| Crystal | System | Functional | Remark | Mean length of the stretching bonds [Å] |
|---|---|---|---|---|
| Q³ α-cristobalite SiO2(101) surface (4.9 SiOH nm⁻²) | band of the Si-O stretch of OH bonded to Si (mixed with the motion of the slab's own bonds; the higher in wavenumber of 2 such; 2 modes per cell) at the reacting site after the step O-H* + SiMe3(NC4H8) → O-SiMe2(NC4H8)* + CH4, cell covering 1.6 square nanometres | GGA-PBEsol | the product may have lower forms | 1.626 |